Simulation summary

Q: What does SevenNet-l3i5 (machine-learned potential) give for SrNi2Al3 (P6/mmm)?
A: The average volume per atom is 17.4 Å3/atom.

Task: estimate the PBEsol result for YIn3GaN5 (R3m).
Answer: average volume per atom 15.1 Å3/atom

Task: estimate the LDA result for Bi2O2Te (Fmmm).
Answer: average volume per atom 19.3 Å3/atom

Task: estimate the r2SCAN+SOC result for LaZnAuAg (R3m).
Answer: average volume per atom 22.3 Å3/atom

Task: estimate the PET-MAD-S 1.6 (machine-learned potential) result for Sc4Pd4Ag3Au (Imm2).
Answer: average volume per atom 17.6 Å3/atom

Q: What does r2SCAN give for Li2TeBr4I2 (I4/m)?
A: The average volume per atom is 36.6 Å3/atom.

Task: estimate the MACE-MPA-0 (machine-learned potential) result for ScNi2Si2 (I4/mmm).
Answer: average volume per atom 14.0 Å3/atom

Task: estimate the PBEsol result for Na2YBiSe4 (P2/m).
Answer: average volume per atom 25.7 Å3/atom